First-principles data

CaSi (Pnma) was studied in r²SCAN, where its electron occupation of the 3p subshell per silicon atom equals 3.6 and its occupied Si 3p band center relative to the Fermi level equals -2.88 eV.

Within r²SCAN, Ba$_5$GaRh$_2$O$_{11}$ (Pnma) is found to have an electron occupation of the 5p subshell per barium atom of 5.9, a barium 5p band centre (filled states only, valence band top at zero) of -11.61 eV, an electron occupation of the 4s subshell per gallium atom of 0.4, a gallium 4s band centre (filled states only, valence band top at zero) of -6.14 eV, an electron occupation of the 4p subshell per gallium atom of 0.8 and a gallium 4p band centre (filled states only, valence band top at zero) of -3.81 eV.

Within r²SCAN, ScMgGe$_2$ (P4/mmm) is found to have an electron occupation of the 3d subshell per scandium atom of 2.1, an occupied Sc 3d band center relative to the Fermi level of -2.32 eV, an electron occupation of the 4s subshell per germanium atom of 1.6, an occupied Ge 4s band center relative to the Fermi level of -8.62 eV, an electron occupation of the 4p subshell per germanium atom of 3.2 and an occupied Ge 4p band center relative to the Fermi level of -3.17 eV.

Within r²SCAN, monoclinic tungsten trioxide (P2$_1$/c) is found to have an electron occupation of the 5d subshell per tungsten atom of 3.0, a tungsten 5d band centre (filled states only, valence band top at zero) of -4.30 eV, an electron occupation of the 2p subshell per oxygen atom of 4.8 and an oxygen 2p band centre (filled states only, valence band top at zero) of -2.64 eV.

Within r²SCAN, Rh2Pt9Au (P4/mmm) is found to have an electron occupation of the 4d subshell per rhodium atom of 8.1, an occupied Rh 4d band center relative to the Fermi level of -2.74 eV, an electron occupation of the 5d subshell per platinum atom of 8.9, an occupied Pt 5d band center relative to the Fermi level of -3.41 eV, an electron occupation of the 5d subshell per gold atom of 9.6 and an occupied Au 5d band center relative to the Fermi level of -4.48 eV.

Ru$_2$RhPt (Pmma) was studied in r²SCAN, where its electron occupation of the 4d subshell per ruthenium atom equals 7.1, its occupied Ru 4d band center relative to the Fermi level equals -3.20 eV, its electron occupation of the 4d subshell per rhodium atom equals 8.2, its occupied Rh 4d band center relative to the Fermi level equals -2.88 eV, its electron occupation of the 5d subshell per platinum atom equals 8.8 and its occupied Pt 5d band center relative to the Fermi level equals -3.96 eV.

Within r2SCAN+rVV10, CePtSb (F-43m) is found to have an electron occupation of the 5d subshell per cerium atom of 2.3, a cerium 5d band centre (filled states only, valence band top at zero) of -3.06 eV, an electron occupation of the 4f subshell per cerium atom of 1.1, a cerium 4f band centre (filled states only, valence band top at zero) of -0.46 eV, an electron occupation of the 5d subshell per platinum atom of 8.9 and a platinum 5d band centre (filled states only, valence band top at zero) of -3.74 eV.

TaNi$_{14}$Cu (P4/mmm) was studied in r²SCAN, where its electron occupation of the 5d subshell per tantalum atom equals 4.2, its occupied Ta 5d band center relative to the Fermi level equals -3.65 eV, its electron occupation of the 3d subshell per nickel atom equals 8.8, its occupied Ni 3d band center relative to the Fermi level equals -2.20 eV, its electron occupation of the 3d subshell per copper atom equals 9.7 and its occupied Cu 3d band center relative to the Fermi level equals -2.81 eV.

TiVGeC (P6$_3$mc) was studied in r²SCAN, where its electron occupation of the 4p subshell per germanium atom equals 2.9, its occupied Ge 4p band center relative to the Fermi level equals -3.56 eV, its electron occupation of the 2p subshell per carbon atom equals 3.3 and its occupied C 2p band center relative to the Fermi level equals -4.16 eV.

Within r2SCAN+rVV10, Hg5TeS4 (P3m1) is found to have an electron occupation of the 3p subshell per sulfur atom of 5.0 and an occupied S 3p band center relative to the Fermi level of -3.55 eV.

Within r2SCAN+U+rVV10, rhombohedral Rb₂KVI₆ (R3̄) is found to have an electron occupation of the 5p subshell per iodine atom of 5.5 and an iodine 5p band centre (filled states only, valence band top at zero) of -1.23 eV.

CsCuCl$_2$F (I4/mmm) was studied in r2SCAN+U+rVV10, where its electron occupation of the 2p subshell per fluorine atom equals 5.7 and its fluorine 2p band centre (filled states only, valence band top at zero) equals -2.88 eV.

Y$_3$Co$_8$ (Im$\bar{3}$m) was studied in r²SCAN, where its electron occupation of the 4d subshell per yttrium atom equals 2.3, its occupied Y 4d band center relative to the Fermi level equals -2.50 eV, its electron occupation of the 3d subshell per cobalt atom equals 7.7 and its occupied Co 3d band center relative to the Fermi level equals -2.75 eV.

Within r2SCAN+U, BaVMo2O8 (P-3m1) is found to have an electron occupation of the 5p subshell per barium atom of 5.9, a barium 5p band centre (filled states only, valence band top at zero) of -13.57 eV, an electron occupation of the 3d subshell per vanadium atom of 3.3, a vanadium 3d band centre (filled states only, valence band top at zero) of -1.58 eV, an electron occupation of the 4d subshell per molybdenum atom of 3.4 and a molybdenum 4d band centre (filled states only, valence band top at zero) of -6.73 eV.

LaBi$_3$Cr$_4$O$_{12}$ (Pm) was studied in r2SCAN+U, where its electron occupation of the 6p subshell per bismuth atom equals 1.3, its bismuth 6p band centre (filled states only, valence band top at zero) equals -4.54 eV, its electron occupation of the 3d subshell per chromium atom equals 4.1, its chromium 3d band centre (filled states only, valence band top at zero) equals -2.50 eV, its electron occupation of the 2p subshell per oxygen atom equals 5.0 and its oxygen 2p band centre (filled states only, valence band top at zero) equals -3.45 eV.

Within r²SCAN, RbGeSbO$_5$ (Pna2$_1$) is found to have an electron occupation of the 4p subshell per rubidium atom of 6.0, a rubidium 4p band centre (filled states only, valence band top at zero) of -8.03 eV, an electron occupation of the 4s subshell per germanium atom of 0.5, a germanium 4s band centre (filled states only, valence band top at zero) of -7.01 eV, an electron occupation of the 4p subshell per germanium atom of 1.0 and a germanium 4p band centre (filled states only, valence band top at zero) of -3.73 eV.

Within r²SCAN, YMnSiN (P4/nmm) is found to have an electron occupation of the 4d subshell per yttrium atom of 1.7, an occupied Y 4d band center relative to the Fermi level of -3.63 eV, an electron occupation of the 3d subshell per manganese atom of 5.9, an occupied Mn 3d band center relative to the Fermi level of -2.10 eV, an electron occupation of the 3p subshell per silicon atom of 2.6 and an occupied Si 3p band center relative to the Fermi level of -3.78 eV.

Within r²SCAN, AlPO4 (P6222) is found to have an electron occupation of the 3p subshell per aluminum atom of 0.7, an aluminum 3p band centre (filled states only, valence band top at zero) of -4.45 eV, an electron occupation of the 3p subshell per phosphorus atom of 1.1, a phosphorus 3p band centre (filled states only, valence band top at zero) of -5.25 eV, an electron occupation of the 2p subshell per oxygen atom of 5.1 and an oxygen 2p band centre (filled states only, valence band top at zero) of -2.75 eV.

Within r2SCAN+rVV10, CaAgSn$_2$Se$_4$ (P2/m) is found to have an electron occupation of the 4d subshell per silver atom of 9.8, an occupied Ag 4d band center relative to the Fermi level of -3.88 eV, an electron occupation of the 5s subshell per tin atom of 1.8, an occupied Sn 5s band center relative to the Fermi level of -5.97 eV, an electron occupation of the 5p subshell per tin atom of 1.8 and an electron occupation of the 4p subshell per selenium atom of 4.8.

Within r²SCAN, Ba8Au4Zn (C2/m) is found to have an electron occupation of the 5p subshell per barium atom of 6.0, an occupied Ba 5p band center relative to the Fermi level of -14.52 eV, an electron occupation of the 5d subshell per gold atom of 9.8, an occupied Au 5d band center relative to the Fermi level of -4.79 eV, an electron occupation of the 3d subshell per zinc atom of 10 and an occupied Zn 3d band center relative to the Fermi level of -7.16 eV.

PtPTe (Pbcn) was studied in r2SCAN+rVV10, where its electron occupation of the 5d subshell per platinum atom equals 8.9, its platinum 5d band centre (filled states only, valence band top at zero) equals -2.97 eV, its electron occupation of the 3p subshell per phosphorus atom equals 3.4, its phosphorus 3p band centre (filled states only, valence band top at zero) equals -4.41 eV, its electron occupation of the 5s subshell per tellurium atom equals 1.8 and its tellurium 5s band centre (filled states only, valence band top at zero) equals -11.27 eV.

Within r²SCAN, VAu7 (Fm-3m) is found to have an electron occupation of the 3d subshell per vanadium atom of 3.8, an occupied V 3d band center relative to the Fermi level of -1.30 eV, an electron occupation of the 5d subshell per gold atom of 9.7 and an occupied Au 5d band center relative to the Fermi level of -4.46 eV.

Within r2SCAN+rVV10, WMoTeSeS$_2$ (P3m1) is found to have an electron occupation of the 5p subshell per tellurium atom of 4.0, an occupied Te 5p band center relative to the Fermi level of -3.62 eV, an electron occupation of the 4p subshell per selenium atom of 4.2, an occupied Se 4p band center relative to the Fermi level of -4.14 eV, an electron occupation of the 3p subshell per sulfur atom of 4.3 and an occupied S 3p band center relative to the Fermi level of -4.67 eV.

CaMgIn$_4$S$_8$ (R3m) was studied in r²SCAN, where its electron occupation of the 5s subshell per indium atom equals 0.9, its indium 5s band centre (filled states only, valence band top at zero) equals -5.63 eV, its electron occupation of the 5p subshell per indium atom equals 1.5, its electron occupation of the 3p subshell per sulfur atom equals 4.9 and its sulfur 3p band centre (filled states only, valence band top at zero) equals -1.69 eV.

RbNiCoCl$_6$ (P312) was studied in r2SCAN+U+rVV10, where its electron occupation of the 4p subshell per rubidium atom equals 6.0, its rubidium 4p band centre (filled states only, valence band top at zero) equals -8.95 eV, its electron occupation of the 3d subshell per nickel atom equals 8.3, its nickel 3d band centre (filled states only, valence band top at zero) equals -2.86 eV, its electron occupation of the 3d subshell per cobalt atom equals 7.3 and its cobalt 3d band centre (filled states only, valence band top at zero) equals -2.52 eV.

Within r²SCAN, La$_2$Cu$_3$Ge$_5$ (Ibam) is found to have an electron occupation of the 4s subshell per germanium atom of 1.4, an occupied Ge 4s band center relative to the Fermi level of -8.84 eV, an electron occupation of the 4p subshell per germanium atom of 2.9 and an occupied Ge 4p band center relative to the Fermi level of -3.52 eV.

Within r²SCAN, Pd$_7$Al$_2$Si$_2$ (Imm2) is found to have an electron occupation of the 4d subshell per palladium atom of 9.3, an occupied Pd 4d band center relative to the Fermi level of -3.72 eV, an electron occupation of the 3p subshell per aluminum atom of 2.1, an occupied Al 3p band center relative to the Fermi level of -3.84 eV, an electron occupation of the 3p subshell per silicon atom of 2.7 and an occupied Si 3p band center relative to the Fermi level of -4.45 eV.

Within r²SCAN, YRuZn (Imma) is found to have an electron occupation of the 4d subshell per yttrium atom of 2.2, an occupied Y 4d band center relative to the Fermi level of -2.20 eV, an electron occupation of the 4d subshell per ruthenium atom of 7.6, an occupied Ru 4d band center relative to the Fermi level of -2.10 eV, an electron occupation of the 3d subshell per zinc atom of 9.9 and an occupied Zn 3d band center relative to the Fermi level of -7.29 eV.

CsBiCdTe$_3$ (Cmcm) was studied in r2SCAN+rVV10, where its electron occupation of the 5p subshell per cesium atom equals 6.0, its cesium 5p band centre (filled states only, valence band top at zero) equals -8.28 eV, its electron occupation of the 6s subshell per bismuth atom equals 2.0, its bismuth 6s band centre (filled states only, valence band top at zero) equals -10.42 eV, its electron occupation of the 6p subshell per bismuth atom equals 2.5 and its electron occupation of the 4d subshell per cadmium atom equals 10.

Within r2SCAN+rVV10, C10H4F4O2 (P-1) is found to have an electron occupation of the 2p subshell per carbon atom of 2.5, a carbon 2p band centre (filled states only, valence band top at zero) of -4.56 eV, an electron occupation of the 1s subshell per hydrogen atom of 0.5, a hydrogen 1s band centre (filled states only, valence band top at zero) of -7.48 eV, an electron occupation of the 2p subshell per oxygen atom of 4.7 and an oxygen 2p band centre (filled states only, valence band top at zero) of -4.07 eV.

Within r2SCAN+rVV10, Sr$_6$CuSb$_2$ (P$\bar{6}$2m) is found to have an electron occupation of the 3d subshell per copper atom of 9.9, an occupied Cu 3d band center relative to the Fermi level of -2.49 eV, an electron occupation of the 5s subshell per antimony atom of 1.8, an occupied Sb 5s band center relative to the Fermi level of -9.23 eV, an electron occupation of the 5p subshell per antimony atom of 5.0 and an occupied Sb 5p band center relative to the Fermi level of -2.42 eV.

YZrNi4Ga2 (P-6m2) was studied in r²SCAN, where its electron occupation of the 4s subshell per gallium atom equals 1.2, its occupied Ga 4s band center relative to the Fermi level equals -7.24 eV, its electron occupation of the 4p subshell per gallium atom equals 2.6 and its occupied Ga 4p band center relative to the Fermi level equals -3.09 eV.